Computed values

## RhPt2Bi4, (001) film, about 12 Å thick (on the ordered crystal's own axes), with As for the outermost Bi
r2SCAN results
density of electronic states g(E) within roughly 0.2 eV on either side of the Fermi level: 0.510 states/eV per atom

## La2NTe [Cccm]
r2SCAN results
lattice parameter along the a axis: 5.887 Å
cell parameter along the b axis: 13.37 Å
lattice parameter c: 5.950 Å